Formula & Symmetry & System & Theory & Result & measured \\
\hline
SnO2 & C2221 & - & HSEsol & calculated minimum direct band gap 3.680 eV & SnO2 (P42/mnm): band gap = 3.6 eV (n-type) \\
Bi2Te2S & R-3m & +3.6% biaxial strain in the (0001) plane, other dimensions held & PBE+D3(BJ) & lowest ω_opt(Γ) (< 0 if imaginary) 31.20 cm⁻¹ & - \\